## InGaZnO4 with an amorphous structure, Zn atom (bonded to 3 O and 1 H; to 4 O without the defect; 1.72 Å from the defect) at an O vacancy holding two H (charge +2; as one H on metal and a hydroxyl; the missing O was bonded to 1 Ga and 3 Zn; nearest metals Zn at 1.8 Å, Zn at 1.9 Å, Zn at 2.7 Å, Ga at 3.1 Å and In at 3.4 Å)
HSE06 on r²SCAN geometries results
remark: such values missed their lab check; a learned potential made the glass
⁶⁷Zn NQCC (C_Q): -16.3 MHz